With r2SCAN+rVV10, we obtain for C12H11Cl3CoN6 in P-1 (at 1 GPa) a maximum local spin moment of 2.458 μ_B.

With mTASK, we obtain for Eu2H3F in P-3m1 a maximum local spin moment of 6.779 μ_B.

Calculations on Eu2SnSeTe2 in Immm with DFT-PBEsol yield a maximum local spin moment of 6.595 μ_B.

With DFT-HSE06, we obtain for SrMnCl4 in P2/m (spins 120° spiral) a maximum local spin moment of 4.589 μ_B and an energy difference ΔE with respect to the FM-initialised solution of -0.400 meV per Mn atom.